First-principles data

formula & case & theory & result \\
\hline
the reactant complex of the gas-phase ligand exchange IrF6 + Si2H6 → IrHF5 + SiH3SiH2F & quartet & ωB97X-D3(BJ) & Ir–F separation for the bond that undergoes scission in the reaction 1.98 Å; Mayer bond order of the reaction's scissile Ir–F bond 0.49; Si–H separation for the bond that undergoes scission in the reaction 1.48 Å; Mayer bond order of the reaction's scissile Si–H bond 0.96; r(Ir–H) for the bond made in the reaction 3.38 Å; Mayer bond order (MBO) of the Ir–H bond created during the reaction 0.00 \\
product-side complex on the gas-phase ligand-exchange pathway from IrF6 + AlH(CH3)2 to IrHF5 + Al(CH3)2F & quartet & ωB97X-D3(BJ) & Ir–F separation for the bond that undergoes scission in the reaction 3.97 Å; Mayer bond order of the reaction's scissile Ir–F bond 0.00; Al–H separation for the bond that undergoes scission in the reaction 4.32 Å; Mayer bond order of the reaction's scissile Al–H bond 0.00; r(Ir–H) for the bond made in the reaction 1.54 Å; Mayer bond order (MBO) of the Ir–H bond created during the reaction 0.94 \\
gaseous IrF⁺ & quartet, cation of: iridium monofluoride & ωB97X-D3(BJ) & Ir–F distance 1.811 Å \\
first-order saddle point on the gas-phase ligand-exchange pathway from IrF6 + BCl3 to IrClF5 + BCl2F & quartet path, step 2 of 2 & ωB97X-D3(BJ) & Ir–F separation for the bond that undergoes scission in the reaction 2.29 Å; Mayer bond order of the reaction's scissile Ir–F bond 0.20; B–Cl separation for the bond that undergoes scission in the reaction 3.36 Å; Mayer bond order of the reaction's scissile B–Cl bond 0.00; r(Ir–Cl) for the bond made in the reaction 3.13 Å; Mayer bond order (MBO) of the Ir–Cl bond created during the reaction 0.24 \\
the reactant complex of the gas-phase protolysis IrF6 + (CH3)3CNH2 → Ir((CH3)3CNH)F5 + HF & quartet & ωB97X-D3(BJ) & Ir–F separation for the bond that undergoes scission in the reaction 1.95 Å; Mayer bond order of the reaction's scissile Ir–F bond 0.61; H–N separation for the bond that undergoes scission in the reaction 1.05 Å; Mayer bond order of the reaction's scissile H–N bond 0.87; r(Ir–N) for the bond made in the reaction 3.31 Å; Mayer bond order (MBO) of the Ir–N bond created during the reaction 0.02 \\
gas-phase ligand exchange via proton transfer IrF6 + HN(CH3)2 → Ir(N(CH3)2)F5 + HF & - & ωB97X-D3(BJ) & length of the reacting Ir–F bond in the first reactant 1.83 Å; Mayer bond index for the Ir-F bond that reacts in the first reactant 0.96; Hirshfeld charge q_Ir in reactant 1 0.87 e; length of the hydrogen–nitrogen bond that reacts in the second reactant 1.01 Å; H–N Mayer bond order in the second reactant (reacting bond) 0.98 \\
gaseous IrFCl3 & name: trichlorofluoroiridium & ωB97X-D3(BJ) & Ir–F distance 1.867 Å; distance from the Ir centre to the nearest ligand Cl atom 2.188 Å; max. central atom-ligand distance d(Ir-Cl) 2.208 Å; smallest Cl–Ir–Cl bond angle 92 deg; θ_max(Cl–Ir–Cl) 176 deg; smallest Cl–Ir–F bond angle 88 deg \\
the gas-phase protolysis IrF6 + N2H4 → Ir(NH2NH)F5 + HF & - & ωB97X-D3(BJ) & length of the reacting Ir–F bond in the first reactant 1.83 Å; Mayer bond index for the Ir-F bond that reacts in the first reactant 0.96; Hirshfeld charge q_Ir in reactant 1 0.87 e; length of the hydrogen–nitrogen bond that reacts in the second reactant 1.02 Å; H–N Mayer bond order in the second reactant (reacting bond) 0.99 \\
product complex of the gas-phase ligand exchange IrF6 + SiH3N(CH3)2 → Ir(N(CH3)2)F5 + SiH3F & quartet & ωB97X-D3(BJ) & Ir–F separation for the bond that undergoes scission in the reaction 3.72 Å; Mayer bond order of the reaction's scissile Ir–F bond 0.00; Si–N separation for the bond that undergoes scission in the reaction 4.12 Å; Mayer bond order of the reaction's scissile Si–N bond 0.00; r(Ir–N) for the bond made in the reaction 1.99 Å; Mayer bond order (MBO) of the Ir–N bond created during the reaction 0.76 \\
reactant adduct in the vapor-phase ligand-exchange step IrF6 + Zn(C2H5)2 → Ir(C2H5)F5 + Zn(C2H5)F & quartet & ωB97X-D3(BJ) & Ir–F separation for the bond that undergoes scission in the reaction 1.97 Å; Mayer bond order of the reaction's scissile Ir–F bond 0.51; Zn–C separation for the bond that undergoes scission in the reaction 2.29 Å; Mayer bond order of the reaction's scissile Zn–C bond 0.41; r(Ir–C) for the bond made in the reaction 4.09 Å; Mayer bond order (MBO) of the Ir–C bond created during the reaction 0.00 \\
gaseous IrF2(NH2)⁻ & doublet, anion of: amidodifluoroiridium & ωB97X-D3(BJ) & Ir(center)–F(ligand) distance 1.956 Å; Ir–N distance 1.968 Å; ∠F–Ir–F 176 deg; smallest F–Ir–N bond angle 90 deg; maximum F-Ir-N angle 93 deg \\
gas-phase formation of IrClF5 and SiCl3F from IrF6 and SiCl4 via ligand exchange & - & ωB97X-D3(BJ) & length of the reacting Ir–F bond in the first reactant 1.83 Å; Mayer bond index for the Ir-F bond that reacts in the first reactant 0.96; Hirshfeld charge q_Ir in reactant 1 0.87 e; length of the silicon–chlorine bond that reacts in the second reactant 2.02 Å; Si–Cl Mayer bond order in the second reactant (reacting bond) 1.25; charge on the silicon centre in the second reactant by Hirshfeld partitioning 0.34 e \\
the transition state of the gas-phase ligand exchange IrF6 + SiH2I2 → IrF5I + SiH2FI & quartet path, step 2 of 2 & ωB97X-D3(BJ) & Ir–F separation for the bond that undergoes scission in the reaction 2.51 Å; Mayer bond order of the reaction's scissile Ir–F bond 0.11; Si–I separation for the bond that undergoes scission in the reaction 4.72 Å; Mayer bond order of the reaction's scissile Si–I bond 0.00; r(Ir–I) for the bond made in the reaction 3.34 Å; Mayer bond order (MBO) of the Ir–I bond created during the reaction 0.24 \\